First-principles data

Formula & Symmetry & Functional & Result \\
\hline
SrPtBr$_4$ & No. 119 & r2SCAN+rVV10 & energy separation between the two highest valence bands 0.00 eV \\
MnCoGa2 & P4/mmm & r²SCAN & real dielectric function ε$_1$(633 nm) 4.0; Im(ε) at 633 nm 16 \\
perovskite-type LuRh$_3$B & - & r²SCAN & total magnetic moment per atom 0.09 μB per atom \\
Bi6MnSe10 & R-3m & r2SCAN+rVV10 & spin splitting between the valence band edges 0.02 eV; energy of the other spin channel's band edge above the conduction band minimum 0.01 eV \\
BaPd(SeO$_3$)$_2$ & No. 15 & r²SCAN & C$_{44}$ 34.5 GPa; C$_{55}$ 16.3 GPa; C$_{66}$ 6.9 GPa; C$_{15}$ 5.9 GPa; C$_{25}$ 9.1 GPa; C$_{35}$ 13.1 GPa \\
Ca$_2$Pt$_4$AuGa$_3$ & No. 115 & r²SCAN & per-atom electron population of the occupied Pt(5d) states 9.1; occupied Pt 5d band centre relative to E$_F$ -3.43 eV; per-atom electron population of the occupied Au(5d) states 9.7; occupied Au 5d band centre relative to E$_F$ -4.72 eV; per-atom electron population of the occupied Ga(4s) states 1.4; occupied Ga 4s band centre relative to E$_F$ -6.80 eV \\
C$_{14}$H$_{15}$FN$_2$O$_2$S & No. 2 & r2SCAN+rVV10 & volume 9.3 A^3/atom \\
RbAgZnCl4 & P21/m & HSE06 & calculated bandgap energy 4.56 eV \\
LaPdCuIn & R3m & r²SCAN & V$_{zz}$(In) 15.0 ×10²¹ V/m²; η of the EFG at In 0.00; unsigned quadrupole coupling constant (QCC) of In 280 MHz; highest nuclear quadrupole resonance frequency of indium 46.7 MHz \\
cristobalite-type BAsO$_4$ & - & r2SCAN shifted to the HSE06 gap & threshold energy for direct absorption of 1 per micrometer 7.30 eV; calculated onset–gap separation (E$_{onset}$ − E$_{gap}$) 0.44 eV; threshold energy for direct absorption of 10 per micrometer 7.60 eV; α at 589 nm (direct transitions only) 0.00 per μm; ideal solar cell efficiency for a 0.5 μm thick absorber with direct absorption only 0.0 % \\
CoFe$_5$(PO$_4$)$_6$ & No. 146 & r2SCAN+U & volume 11.8 A^3/atom \\
Fe$_3$O$_2$(O$_2$)$_3$ & No. 166 & r2SCAN+U & d ln μ/d ln V of the magnetic moment μ 0.16; bulk modulus B 156 GPa \\